DFT results

1. methylated a-SiO2 (SiOCH model) with 2.8 Si-CH3 and 1.4 OH per nm², TiBr4 adsorbed on a full inhibitor layer of (dimethylamino)trimethylsilane (bound by SiMe3(NMe2) + H* → SiC3H9* + C2H7N; 0.7 per nm²), 1.45 nm² periodic slab model: r2SCAN+rVV10 (remark: one patch of a glass that a learned potential made; the slab may have a lower form) minimum Br(molecule)–Si(surface) distance 3.84 Å, z-position of the precursor Ti relative to the top heavy atom of the undisturbed layer -0.5 Å, Bader net charge of the adsorbate 0.03 e